DFT results

With SCAN+rVV10, we obtain for MgPbSn4Se6 [P2/m] a formation energy per atom of -0.55 eV per atom. Calculations on Sc3ZnAl3Ge2 [P-62m] with DFT (PBEsol) yield a formation energy per atom of -0.62 eV per atom. With MS-B86bl, we obtain for MgCdSSe [P4/mmm] a formation energy per atom of -0.85 eV per atom. With r2SCAN+rVV10+SOC, we obtain for AsScSeTe2 [R-3m] (remark: doubtful: it includes the strain energy of another functional's geometry) a formation energy per atom of -0.78 eV per atom. With PET-OMat-S (machine-learned potential), we obtain for K4IClBr2 [I-4] a formation energy per atom of -1.77 eV per atom. With DFT (PBEsol), we obtain for Sr3PbSe4 [Pmmm] a formation energy per atom of -1.69 eV per atom. Calculations on CdMg4S2Se3 [R3m] with r2SCAN-L yield a formation energy per atom of -1.31 eV per atom. With DFT (PBEsol), we obtain for Ta2WVC4 [Cmmm] a formation energy per atom of -0.41 eV per atom. Calculations on Sr2YAgTe4 [P2/m] with optB88-vdW yield a formation energy per atom of -1.33 eV per atom. Calculations on Hf2SnS2Se4 [P3m1] with r2SCAN+D3(BJ) yield a formation energy per atom of -1.26 eV per atom. With SevenNet-l3i5 (machine-learned potential), we obtain for GaAlNSb [P3m1] a formation energy per atom of -0.32 eV per atom. Calculations on Hf2Sn2O [P-3m1] with r2SCAN meta-GGA yield a formation energy per atom of -0.90 eV per atom. Calculations on MgGa2Te3Se [P1] with r2SCAN meta-GGA yield a formation energy per atom of -0.67 eV per atom. With r2SCAN meta-GGA, we obtain for Hg6SeSTe4 [C2] a formation energy per atom of -0.19 eV per atom. With DFT (PBEsol), we obtain for La2SbSe [R-3m] a formation energy per atom of -1.64 eV per atom. Calculations on ZrNb2C [Cmmm] with RPA@r2SCAN yield a formation energy per atom of -0.43 eV per atom.